An aluminum-on-silicon substitution next to a vanadium-on-silicon substitution in 4H-SiC (P63mc, no. 186) (ground-state structure at each charge state q) was studied in HSE06 (remark: not checked against measurements), where its lowest eigenvalue of the elastic dipole tensor in charge state 0 (positive for lattice expansion) equals 4.4 eV, its intermediate eigenvalue of the elastic dipole tensor in charge state 0 (positive for lattice expansion) equals 9.0 eV and its largest principal value of the elastic dipole tensor in charge state 0 (positive for lattice expansion) equals 9.6 eV.
Hf(MeCp) adsorbed on Hf/N-terminated HfN(100) was studied in rev-vdW-DF2, where its shortest Hf-N distance (adsorbate Hf, surface N) equals 2.12 Å, its shortest Hf-Hf bond length at the adsorbate/surface interface equals 3.12 Å, its longest intra-adsorbate Hf-C bond length equals 2.54 Å and its longest C-C bond length in the adsorbate equals 1.50 Å.
Within TASK, V_O with 2 N substituting for 2 adjacent O, near the amorphous HfO2/amorphous InGaZn4O7 interface (0.6 Å into the a-InGaZn4O7 from interface 1) (remark: one site in one model; the glass itself may hold the carrier; involves a charge at which two N have bonded as N2 or its anion; the defect moves or rebonds away from this site; includes a wider rearrangement of the stack; an unsure charge correction; the same calculation in HSE06 missed its lab check) is found to have a thermodynamic transition level ε(+6/+2) relative to the valence band maximum of amorphous InGaZn4O7 of 0.79 eV.
An O atom (neighbours Ga at 1.83 Å (which has 4 O), Ga at 1.85 Å (4 O), Ga at 1.86 Å (5 O); 2.79 Å from the defect) at an O vacancy (charge +2; the missing O was bonded to 2 Ga; nearest metals Ga at 2.5 Å, Ga at 2.9 Å, Ga at 3.2 Å, Ga at 3.4 Å and Ga at 3.6 Å) in Ga2O3 in the amorphous state was studied in LAK ΔSCF on r2SCAN geometries (remark: not checked against measurements; a learned potential made the glass; includes a lasting rearrangement of the glass; without the cell's charged background, about 0.2 eV higher per unit of positive charge), where its O 1s core-level binding energy shift relative to the O average in the defect-free film equals 1.05 eV.